{"formula": "Sn2SeS", "sg": "Pmc21", "xc": "a calculation of effective masses (r2SCAN on HSE06's structure, without spin-orbit coupling)", "m_h* along the lightest direction [m_e]": 0.32, "hole effective mass in the heaviest direction [m_e]": 1.10, "separation ΔE between the top valence band and the next lower band at the hole band edge [eV]": 0.54, "minimum interband spacing to the next-higher band over near-edge electron states [eV]": 0.49, "smallest energy separation to the next band among states near the valence band maximum [eV]": 0.27, "splitting between the spin-up and spin-down conduction band minima [eV]": 0.00}
{"formula": "zinc cyanamide (ZnCN2)", "sg": "R3m, rhombohedral", "xc": "a calculation of effective masses (r2SCAN on HSE06's structure, without spin-orbit coupling)", "m_h* along the lightest direction [m_e]": 1.26, "hole effective mass in the heaviest direction [m_e]": 1.30, "separation ΔE between the top valence band and the next lower band at the hole band edge [eV]": 0.00, "minimum vertical separation between the two lowest conduction bands near the CBM (r2SCAN) [eV]": 4.45, "smallest energy separation to the next band among states near the valence band maximum [eV]": 0.00}
{"formula": "C4 Hf1 N8 Sr2", "sg": "Pmna, orthorhombic", "xc": "DFT-PBEsol", "formation energy per atom [eV/atom]": -0.73}
{"formula": "Ag2 Ca1 S2", "sg": "P-3m1, trigonal", "xc": "DFT (r2SCAN)", "formation energy per atom [eV/atom]": -1.04}